Simulation summary

crystal  space group  system  method  remark  result
NiCu2  Immm  -  WC  doubtful  near-Fermi-level density of states (DOS, window half-width ≈ 0.2 eV) 0.570 states/eV per atom
L10 NiPt  P4/mmm  (110) surface, 9.5 Å film  GGA-PBEsol  -  near-Fermi-level density of states (DOS, window half-width ≈ 0.2 eV) 1.609 states/eV per atom; spin polarisation of the electronic states near the Fermi level -49.28 %; maximum atom-resolved spin moment 0.757 μB
T′-lanthanum cuprate  -  -  GGA-PBEsol  doubtful  near-Fermi-level density of states (DOS, window half-width ≈ 0.2 eV) 0.132 states/eV per atom
Pt3SSe2Te3  P3m1, #156  two-dimensional (2D) nanosheet, N = 2 layers  LDA  doubtful  near-Fermi-level density of states (DOS, window half-width ≈ 0.2 eV) 0.311 states/eV per atom